DFT results

r2SCAN run on Ta3W5N8 [C2/m, #12] finished: mean interatomic distance between tungsten and its 6 nearest neighbouring atoms = 2.197 Å, mean interatomic distance between tantalum and its 6 nearest neighbouring atoms = 2.203 Å
HSE06 run on SiWO5 [C2/c, #15] finished: mean interatomic distance between tungsten and its 6 nearest neighbouring atoms = 1.893 Å